Simulation summary

epsilon-Fe2N-type ditungsten carbide, -2.25% biaxial strain in (0001), no Poisson relaxation by PET-OMAD-S (machine-learned potential) → E_strain 28.02 meV atom⁻¹, average in-plane stress (tensile positive) -17.02 GPa
AgHZnP2O7 (space group P-1), on the lattice of NaHZnP2O7 by PBE → average nearest-neighbor distance ⟨dNN⟩ 1.559 Å, mean Ag-site bond distance (CN = 9) 2.670 Å